Q: What does HSE06 on r²SCAN geometries give for In2O3 (Ia-3) with P on 3.12% of the In sites (9.5×10²⁰ cm⁻³) (periodic array of neutral dopants, site beside 6 O, at the undoped r2SCAN lattice, site symmetry 2, no spin-orbit coupling) (remark: not checked against measurements)?
A: The shift on doping of the fourth-lowest level into which the valence band edge splits is -0.005 eV and the spectral weight of the fourth-lowest level into which the valence band edge splits is 10 %.